| Compound | Case | Theory | Remark | E − E_ref (ref.: bulk monoclinic P21/c with isolated H₂O at 0 K) [meV per cation] | Energy of the uncleaved crystal above the bulk monoclinic phase (space group P21/c) [meV per cation] |
|---|---|---|---|---|---|
| a free-standing (110) film of 8 cation layers cut from polar orthorhombic (Pca21) HfO2 | polar axis c, with 3 H2O taken up on each face per 36 Å² cell | PBEsol on r2SCAN+rVV10 geometries | not checked against measurements | -61.0 | 60.0 |
| isolated slab with 6 metal-atom layers built from bulk antipolar Pbca ZrO₂ in the (100) orientation | Miller indices referred to a 10.1 × 5.3 × 5.1 Å cell, 3 H₂O adsorbed per 27 Å² surface cell on each side | HSE06 on r2SCAN+rVV10 geometries | not checked against measurements | -33.1 | 55.1 |
| isolated slab with 6 metal-atom layers built from bulk antipolar Pbca Hf₀.₅Zr₀.₅O₂ in the (001) orientation | indices defined for lattice constants 10.0, 5.2, 5.1 Å, hafnium and zirconium occupying alternate planes, double-sided adsorption with 5 H₂O per side in a 53 Å² cell | LDA on r2SCAN+rVV10 geometries | not checked against measurements | -219.4 | 27.2 |